Computed values

| Crystal | System | Theory | Remark | Result |
|---|---|---|---|---|
| gaseous ZrCl(OH)3 | name: chlorotrihydroxozirconium | ωB97M-V//ωB97X-D3(BJ) | the ion is at best metastable | Zr 4d contribution to the orbital occupied by the extra electron at the optimized anion geometry 58 %; Zr 5s contribution to the orbital occupied by the extra electron at the optimized anion geometry 29 %; O 2p contribution to the orbital occupied by the extra electron at the optimized anion geometry 4 %; fraction of the relaxed anion's excess-electron orbital outside the occupied free-atom shells 6 %; r.m.s. radius of the attached electron's orbital in the geometry-optimised anion 1.9 Å |
| reaction cyclo[C(C(C)(CH))CHCHC(CH2)CHCH]* → cyclo[C(CC)CHCHC(CH2)CHCH]* + CH* on Ru(0001) | - | RPBE//rev-vdW-DF2 | not checked against measurements | reaction energy relative to isolated adsorbed species, without coadsorbate interactions -0.18 eV |
| Na/F co-doped SrTiO3 perovskite (1 Na replacing Sr and 1 F replacing O per 4 f.u.) | lowest-energy configuration in the search, zero-stress geometry, symmetry Cm | r²SCAN+rVV10 | not checked against measurements | O contribution to the valence band maximum 0.98; fractional contribution of titanium to the conduction band edge 0.95 |
| amorphous HfO2 film surface with an areal OH density of 6.7/nm² | tetrakis(tert-butoxo)hafnium adsorbed on a full inhibitor layer of acetic acid (bound by AcOH + OH* → C2H3O2* + H2O; 6.7 per nm²), 1.19 nm² supercell, gas pressure 10 Pa | transition-state theory on r²SCAN+rVV10 | not checked against measurements; crowded by its periodic images; one patch of a glass that a learned potential made; with estimated vibrations | log10 θ_eq of the intact molecule at 250 °C, neglecting reactions -8.8 |
| gas-phase DI process e⁻ + SeO(OH)2 → 2e⁻ + SeO(OH)⁺ + OH | - | ωB97M-V//ωB97X-D3(BJ) | not checked against measurements | 0 K thermochemical limit for the reaction 11.88 eV |
| Y-substituted polar orthorhombic Hf0.5Zr0.5O2 with Y on 6.25% of cation sites and 1.56% of the O sites vacant to compensate it | biaxially strained (-3%) (111) film, single Hf15Zr15Y2O63 SQS, coherent polarization reversal by exchange of the polar and nonpolar spacer layers | DFT-r2SCAN | not checked against measurements | ΔE_sw (switching barrier) 34.2 meV per formula unit; energy offset of the reversed-polarization state from the starting state, without dopant migration 21.0 meV per formula unit; half of the polarisation reversal 2P_s along the c-axis 51.4 μC/cm² |
| F on O's site in amorphous InGaZnO4 | at an O site originally bonded to Zn at 1.91 Å, In at 2.09 Å, In at 2.18 Å, In at 2.27 Å | DFT-HSE06 | a learned potential made the glass; not checked against measurements; one site in one model | transition level (-1/+1) below E_c -0.41 eV |
| cuprite (Cu2O) | N_O, ground-state structure at each charge state q | DFT-HSE06 | not checked against measurements | relaxation volume in charge state -1 with the Fermi level at the valence band maximum -2.6 Å³; Ω_rel for q = -1 with E_F at the conduction-band minimum -6.5 Å³; slope of defect formation energy vs. (001) biaxial tensile strain, charge state -1, Fermi level at VBM 6 meV/%; slope of defect formation energy vs. tensile strain, uniaxial stress along [110], charge -1, Fermi level at the valence band edge 2 meV/% |